* HfMo4C5 in R-3m: r²SCAN computed band gap 0.0 eV
* MnFe in Cmmm: r²SCAN computed band gap 0.0 eV
* AlTiN2 in R-3m: r²SCAN computed band gap 0.0 eV
* Bi2SnS5 in P2_1/m: r²SCAN+rVV10 computed band gap 1.2 eV
* Tm2S3 (thulium sesquisulfide) in C2/m: GW (G0W0@r²SCAN) (remark: 4f levels left out) computed band gap 3.3 eV [measured: Tm2S3 (cubic): band gap = 2.43 eV]
* FeAl3O6 in P-6m2: HSE06 computed band gap 3.1 eV
* CsFe12Si16O48 in C2: r²SCAN+U+rVV10 computed band gap 0.8 eV
* BeB2C4 in Cm: HSE06 computed band gap 0.4 eV